DFT results

compound & symmetry & system & method & remark & surface energy σ [J m⁻²] \\
\hline
tetragonal Fe4Ni(110) surface & I4/m & film 13.3 angstroms in thickness & EAM (force field) & - & 1.78 \\
trigonal ordered Ta0.5Nb0.5C(10-10) surface & P-3m1 & film 16.2 angstroms in thickness & PBE & doubtful: it includes the strain energy of another functional's geometry & 2.02 \\